Computed values

Task: estimate the r2SCAN result for an O atom (bonded to 1 In and 2 Ga; 3.48 Å from the defect) at an O vacancy holding two H (charge +2; as one H on metal and a hydroxyl; the missing O was bonded to 2 In and 1 Zn; nearest metals In at 2.1 Å, In at 2.1 Å, Zn at 2.6 Å, Zn at 3.6 Å and Zn at 3.6 Å) in amorphous InGaZnO4 with a low mass density of 5.53 g cm⁻³ (remark: such values missed their lab check; a learned potential made the glass).
Answer: ¹⁷O quadrupole coupling C_Q (eQV_zz/h) 5.61 MHz and asymmetry parameter of the nuclear quadrupole interaction 0.06